When a free-standing (111) nanofilm (thickness 1.18 nm) of cubic scandium trialuminide in Pm-3m (slab of 5 atomic layers, ordered F adlayer (3.5 atoms/nm²) on the top surface) is calculated with r²SCAN (remark: this method missed its lab check on elements' work functions), the work function Φ averaged over both faces is 4.34 eV.